First-principles data

GaN (gallium(III) nitride), bromine-on-nitrogen substitution, BTE-RTA, T = 300 K, q = +2, n_def = 1e20 cm⁻³, carrier-phonon scattering not included
functional: HSE06 (partly with r2SCAN force constants) + T-matrix and Boltzmann transport
remark: the same calculation in r2SCAN missed its lab check on dopants that give free carriers; the defect's scattering is probably a little low
phonon frequency (below which 50% of the heat is carried): 1.7 THz
phonon mean free path (below which 50% of the heat is carried): 1300 nm

BN in F-43m, Hf on B's site, charge +1, no free-carrier scattering, 1e20 defects/cm³, 300 K, relaxation-time approximation
functional: r2SCAN + T-matrix and Boltzmann transport
remark: this method missed its lab check on dopants that give free carriers; the defect's scattering is probably a little low
phonon frequency (below which 50% of the heat is carried): 13 THz
phonon mean free path (below which 50% of the heat is carried): 67 nm

Si (silicon), yttrium at a substitutional site, q = +1, Y relaxed off-site, no electron–phonon scattering, defect density 1e20 cm⁻³, T = 300 K, relaxation time approximation
functional: HSE06 (partly with r2SCAN force constants) + T-matrix and Boltzmann transport
remark: the same calculation in r2SCAN missed its lab check on dopants that give free carriers; rough, as its electronic state depends on the k-points
phonon frequency (below which 50% of the heat is carried): 1.0 THz
phonon mean free path (below which 50% of the heat is carried): 2500 nm

4H-silicon carbide, sulfur-on-carbon substitution, 4H polytype, C(h) site, q = +2, no phonon-carrier scattering, defect concentration 1×10²⁰ cm⁻³, T = 300 K, RTA
functional: HSE06 (partly with r2SCAN force constants) + T-matrix and Boltzmann transport
remark: the same calculation in r2SCAN missed its lab check on dopants that give free carriers; the defect's scattering is probably a little low
phonon frequency (below which 50% of the heat is carried): 3.8 THz
phonon mean free path (below which 50% of the heat is carried): 1100 nm